manganese(II) chromate (MnCrO₄) in C2/m / r2SCAN+U / m_e* along b: 2.6 m₀ / CB effective mass m_e* at 7° from the a* direction: 4.9 m₀ / effective mass of electrons at an angle of 7° to the crystallographic c axis: 8.8 m₀
C7H6N4 in P21/c / r2SCAN+rVV10 / conduction-band effective mass at 5° from the a axis: 3.6 m₀ / m_e* along b: 4.4 m₀ / electron effective mass at 5° from c*: 10 m₀
Zn₂BiTlCl₈ in R-3 / r2SCAN+rVV10 / in-plane electron effective mass m*_ab: 1.6 m₀ / m_e* along c: 0.96 m₀
YICl₂ in C2/m / r2SCAN+rVV10 / effective electron mass m*_e (∥ [101]): 0.76 m₀ / m_e* along b: 0.81 m₀ / electron effective mass along a direction 3° from [10−1]: 2.5 m₀
KMoB₂O₆ in R-3 / r2SCAN+U / in-plane electron effective mass m*_ab: 1.4 m₀ / m_e* along c: 44 m₀
C₁₂H₁₀Hg in P2₁/c / r2SCAN+rVV10 / CB effective mass m_e* at 17° from the a* direction: 1.0 m₀ / effective mass of electrons at an angle of 17° to the crystallographic c axis: 1.4 m₀ / m_e* along b: 2.5 m₀
SrTe₂F₁₀ in C2/c / r2SCAN+rVV10 / m_e* along b: 1.1 m₀ / electron effective mass at 9° from c*: 1.1 m₀ / conduction-band effective mass at 9° from the a axis: 1.7 m₀
MoKCsO₄ in P2₁/m / r2SCAN / effective mass of electrons at an angle of 20° to the crystallographic c axis: 3.1 m₀ / m_e* along b: 3.9 m₀ / CB effective mass m_e* at 20° from the a* direction: 5.6 m₀
PdFeTeO₆ in P4₂nm / r2SCAN+U / in-plane electron effective mass m*_ab: 1.2 m₀ / m_e* along c: 6.7 m₀
permanganate of potash (KMnO₄) in Pnma / r2SCAN / electron mass parallel to the a-axis: 5.3 m₀ / m_e* along b: 9.2 m₀ / m_e* along c: 9.9 m₀
Ba₂LiGeH in P2₁/m / r2SCAN+rVV10 / electron effective mass at 15° from c*: 0.31 m₀ / m_e* along b: 0.72 m₀ / conduction-band effective mass at 15° from the a axis: 5.2 m₀
PdMnTl₂Br₆ in C2/m / r2SCAN+U+rVV10 / m_e* along b: 0.76 m₀ / electron effective mass along a direction 17° from [101]: 6.7 m₀ / electron effective mass along a direction 27° from [10−1]: 11 m₀
Mn₂NaRb₃Cl₈ in P-3m1 / r2SCAN+U+rVV10 / in-plane electron effective mass m*_ab: 0.60 m₀ / m_e* along c: 0.57 m₀
Mg₄CsAsP₂ in P4/mmm / r2SCAN+rVV10 / in-plane electron effective mass m*_ab: 0.35 m₀ / m_e* along c: 0.40 m₀
LiBrO₄·3H₂O in P6₃mc / r2SCAN+rVV10 / in-plane electron effective mass m*_ab: 0.96 m₀ / m_e* along c: 0.90 m₀
ZrCdAc₂O₆ in P2₁/c / r2SCAN / m_e* along b: 0.40 m₀ / conduction-band effective mass at 15° from the a axis: 0.41 m₀ / electron effective mass at 15° from c*: 0.42 m₀